At the HSE level, rhombohedral ZnSiO$_{3}$ (R3c) shows a 50th-percentile optical transition energy of 14.10 eV. According to r²SCAN, MgSnO3 (Cmcm) has a 50th-percentile optical transition energy of 9.893 eV. At the MS0 level, monoclinic BiSbNb$_{2}$O$_{8}$ (Cm) (superlattice with 2/2 periodicity) shows a 50th-percentile optical transition energy of 5.942 eV. According to DD-r2SCANH, cubic TiCaO$_{3}$ has a 50th-percentile optical transition energy of 8.198 eV. At the GGA-PBEsol level, Sc2AlGaN4 (Pm) (3 + 3 superlattice) shows a 50th-percentile optical transition energy of 6.122 eV. At the LAK level, trigonal Rb$_{2}$Sn$_{2}$AsBi (P3m1) shows a 50th-percentile optical transition energy of 2.644 eV. According to N12-SX, tetragonal AuCuRb$_{2}$C$_{4}$ (P4/mmm) (superlattice with 1/1 periodicity) has a 50th-percentile optical transition energy of 6.112 eV. At the HSE06+BSE level, rutile TiO$_{2}$ (P4$_{2}$/mnm) shows a 50th-percentile optical transition energy of 5.510 eV. At the HSE06+BSE level, orthorhombic KO (Cmce) shows a 50th-percentile optical transition energy of 8.211 eV. At the r2SCAN+D3(BJ) level, SnGeSe4 (I-4) (3 + 3 superlattice) shows a 50th-percentile optical transition energy of 4.963 eV. At the HSE level, tetragonal Ti$_{2}$PbBaO$_{6}$ (P4mm) (superlattice with 2/2 periodicity) shows a 50th-percentile optical transition energy of 7.999 eV. At the r²SCAN level, monoclinic ZnCaP (C2/m) shows a 50th-percentile optical transition energy of 3.725 eV. According to GGA-PBEsol, monoclinic HgZnBa$_{2}$O$_{4}$ (P2$_{1}$/m) (superlattice with 2/2 periodicity) has a 50th-percentile optical transition energy of 6.895 eV. According to r²SCAN, tetragonal NbKO$_{3}$ has a 50th-percentile optical transition energy of 5.931 eV. At the HSE level, alpha-PbO2-type SnO$_{2}$ (Pbcn) shows a 50th-percentile optical transition energy of 10.87 eV. At the HSE level, tetragonal ZnYAsO (P4/nmm) shows a 50th-percentile optical transition energy of 4.745 eV.